Computed values

formula	symmetry	system	theory	remark	result
Pt7Ni intermetallic	Fm-3m	Ag_Ni center, 1 of 4 replaced	r2SCAN meta-GGA	doubtful	change in volume per atom 1.034 %
TlMnCl3	Pnma	(001) surface, 14.4 Å film	HSE12s	-	net magnetic moment 1.0 μB/atom
RhSn4 intermetallic	I41/acd	(110) surface plane, 8.9 Å thick layer	HSE03	doubtful: it includes the strain energy of another functional's geometry	surface energy 0.7 J/m2
tantalum niobium carbide Ta4Nb2C5	C2/m	(110) surface plane, 13.5 Å thick layer	BEEF-vdW	-	work function 3.9 eV